Computed values

Formula, Symmetry, Case, Functional, Defect formation enthalpy at mid-gap E_F under the growth conditions most favourable to the defect [eV]
β-B2O3, Cmc21, O vacancy, "the study of a defect (r²SCAN, against HSE06's band edges)", 2.13